{"compound": "RuNi3Cu2", "space_group": "P3m1", "system": "(11-20) surface, 5.1 Å film", "method": "HISS", "remark": "doubtful: it includes the strain energy of another functional's geometry", "surface energy γ [J/m^2]": 1.60}
{"compound": "Bi3SbTe6", "space_group": "P21/m", "method": "GGA-PBEsol", "cell length a [Å]": 12.84, "b-axis lattice constant [Å]": 4.319, "c [Å]": 13.04, "ρ_calc [g/cm^3]": 7.362, "mean nearest-neighbour distance [Å]": 2.981, "lattice angle β of the conventional cell [degrees]": 109.1}